[r2SCAN+rVV10] Al self-adatom on Al(111) with 25 at.% Ir in the outermost layer (remark: this method missed its lab check on metal adatoms; a lower site may have been missed; the adatom is metastable, as it's lower once it enters or rearranges the surface; the added element's arrangement is assumed): adatom binding energy relative to the free atom (negative = bound) = -2.588 eV
[PW6B95-D3(BJ)//ωB97X-D3(BJ)] Ir(hfac)(CO)2 + H2O → IrH(hfac)(OH)(CO)2 (gas phase, oxidative addition), hfac: hexafluoroacetylacetonate (remark: the same calculation in ωB97M-V missed its lab check on transition metals' reaction enthalpies): ΔH_rxn at 298 K = 47.3 kJ/mol
[ωB97X-D3(BJ)] gaseous NbF5(PMe3), name: pentafluoro(trimethylphosphine)niobium: ∠(F–Nb–P)_max = 177 deg
[rev-vdW-DF2] adsorbate-free Ir(111), band of the twist of CH2 bonded to C and Ir (mixed with the rock of CH3 bonded to C; one mode per cell) at the reacting site after the step ZnEt* → Zn* + Et* (earlier: ZnEt2 dissociates at its bond to Et), 1.0 nm² surface cell (remark: such values missed their lab check in r2SCAN+rVV10; the product may have lower forms): harmonic vibrational frequency = 879 cm-1
[rev-vdW-DF2] bare Ni(111), ordered monolayer of the thiol C12H10S (R-SH → RS* + ½ H2, R = biphenyl-4-yl), 3.21 molecules per nm², 1 per cell (remark: this kind of calculation missed its lab check; such changes were mostly too negative): coating-induced work function change = -1.41 eV
[r2SCAN ΔSCF on r2SCAN+rVV10 geometries] adsorbate-free hexagonal La2O3(0001), Cl atom (in ClH2Si; bonded to Si, and to La of the surface) of reacted SiH2Cl2 (split into ClH2Si (on La and O) and Cl (on La)), θ = 0.83 nm⁻² (remark: not checked against measurements; other products may be lower; a little less sure, as it converged slowly): Cl 2p3/2 core-electron binding energy shift (ΔCEBE) relative to Cl bound to Si in an isolated SiH2Cl2 molecule = -2.10 eV, final-state component ΔE_final of the Cl 2p3/2 shift from Cl bonded to Si in SiH2Cl2 gas = -1.29 eV
[HSE06 on r2SCAN geometries] a-InGaZnO (In:Ga:Zn = 2:3:1), O atom (bonded to 2 Ga and 2 Zn; 3.40 Å from the defect) at an O vacancy (charge +2; the missing O was bonded to 2 In and 2 Zn; nearest metals In at 1.8 Å, Zn at 2.0 Å, Zn at 2.3 Å, In at 3.0 Å and Ga at 3.3 Å) (remark: such values missed their lab check; a learned potential made the glass): ¹⁷O C_Q = 3.07 MHz
[DFT-r2SCAN] non-crystalline InGaZnO4, O atom (neighbours Zn at 1.95 Å (which has 4 O), Ga at 1.95 Å (4 O), Zn at 1.97 Å (4 O), Ga at 2.03 Å (4 O); 2.38 Å from the defect) at an O vacancy holding one H (charge -1; as H on metal; the missing O was bonded to 2 Ga and 1 Zn; nearest metals Ga at 1.4 Å, Zn at 1.9 Å, Ga at 2.3 Å, Ga at 3.0 Å and Zn at 3.4 Å) (remark: not checked against measurements; a learned potential made the glass; it may ionize in a larger cell; metals trap two of the electrons, and in HSE06 such forms are almost never as stable as charge +1; without the cell's charged background, about 0.2 eV higher per unit of positive charge; with the core hole its sign may differ): O 1s BE shift (initial state only) vs. mean O BE of the defect-free film = 0.18 eV, initial-state ΔBE(O 1s) vs. the same atom without the defect = -0.42 eV
[PBEsol on HSE06 geometries] wurtzite gallium mononitride, Zn–Mg defect pair (ZnGa–MgGa), charge 0, spin 1, about Cs symmetry, nucleus: Ga with 4 N at 1.93 to 1.95 Å, 3.76 Å from the atom with the most spin, mean of 2 alike (remark: probably depends on the cell's size; not a gapped ground state in this method): C_Q(⁶⁹Ga) = -5.84 MHz, integrated spin magnetization in the atom's Voronoi volume = 0.000 electrons
[DFT-r2SCAN] α-aluminum(III) oxide [No. 167], vacancy–F defect pair (VO–FO), M_tot = 0 μ_B at q = +1, M_tot = 1 μ_B at q = 0, metastable state at q = +1: mass-weighted displacement ΔQ between charge states +1 and 0 = 2.86 amu^½ Å, max. atomic displacement, +1/0 = 0.42 Å
[r2SCAN molecular dynamics] AlN(0001) surface with NH2 on 75 % of the outermost Al atoms and NH3 on the remaining 25 %, recoil ejection of NH2 from the surface, single 5.31 eV recoil event, entire NH2 fragment knocked perpendicularly away from the surface, initially held by 1 N–Al bond with its N atom 0.57 Å lower than the highest atom, lateral cell area 1.00 nm², 0 K: net rise of the NH2 over the first 6.83 fs = 0.53 Å, net rise of the NH2 over the first 14.23 fs = 1.02 Å, net rise of the NH2 over the first 22.91 fs = 1.51 Å, net rise of the NH2 over the first 33.41 fs = 2.02 Å, net rise of the NH2 over the first 45.41 fs = 2.51 Å, net rise of the NH2 over the first 60.41 fs = 3.04 Å
[r2SCAN molecular dynamics] Cl-covered W(110) (7.1 Cl nm⁻², added to the bare surface), one impact of a neutral 25 eV Ar atom, incident along the normal, aimed at a point 0.1 Å from the highest atom, which is Cl, on a line that passes 0.08 Å from Cl 1.9 Å above the top and 1.30 Å from W 0.1 Å below the top, slab at 0 K (remark: one trajectory, not a mean): end-of-run kinetic energy of the non-escaping atoms at t = 459 fs = 7.27 eV, potential-energy increase ΔE_p in the final frame, at 459 fs = 8.01 eV, cumulative energy removed by heat-bath damping at the end of the run (t = 459 fs) = 8.01 eV
[rev-vdW-DF2] the reaction NiCl2* + H* → NiCl* + HCl* on Ni/Si-terminated NiSi(010) (axes b < a < c) (remark: this method missed its lab check; the surface itself rearranges): activation barrier with respect to the separately adsorbed reactants = 1.25 eV
[transition-state theory on ωB97M-V//r2SCAN+rVV10] hydroxylated (001) surface of anatase TiO2, bearing 4.7 terminal OH groups per square nanometre, reaction O-H* + O-Ti(OMe)3* → (O)2Ti(OMe)2* + MeOH (later ligand exchange; following O-H* + Ti(OMe)4 → O-Ti(OMe)3* + MeOH; the grafted Ti is bonded to one O and one OH of the surface), 1.28 nm² supercell (remark: r2SCAN+rVV10 missed its lab check on barriers; may be largely strain; the products lie above the transition state): log k (base 10, s⁻¹), 100 °C = 1.7, log k (base 10, s⁻¹), 200 °C = 3.8, log k (base 10, s⁻¹), 300 °C = 5.2, log k (base 10, s⁻¹), 400 °C = 6.2
[PW6B95-D3(BJ)//ωB97X-D3(BJ)] gas-phase protolysis MoH2(EtCp)2 + N2H4 → MoH2(NH2NH)(EtCp) + EtCpH, EtCpH: 1-ethylcyclopentadiene (remark: the same calculation in ωB97M-V missed its lab check on transition metals' reaction enthalpies): ΔH_rxn at 298 K = 151.1 kJ/mol
[harmonic transition-state theory on optB88-vdW//rev-vdW-DF2] the reaction Al(CH3)2Cl* → Al(CH3)2* + Cl* on Al/Ni-terminated NiAl(110) precovered with 3.0 Me-amd per nm², 1.64 nm² cell, Me-amd: N,N'-dimethylacetamidinate (remark: the same calculation in rev-vdW-DF2 missed its lab check on clean surfaces' barriers; may be too fast, as any rise to the separated fragments isn't counted): log10(k_f/s⁻¹) at 200 °C = -2.1, log10(k_f/s⁻¹) at 300 °C = 0.0, log10(k_f/s⁻¹) at 400 °C = 1.5, base-10 logarithm of the reaction probability per incident gas molecule at 300 °C, if not blocked by the layer = -11.8